Calculated properties

Within MACE-MPA-0 (machine-learned potential), hexagonal lanthanum(III) chloride (biaxial ε∥ = +1.2%, (0001) plane) is found to have an energy relative to the unstrained cell of 1.004 meV/atom and a mean in-plane stress, positive in tension of 0.475 GPa.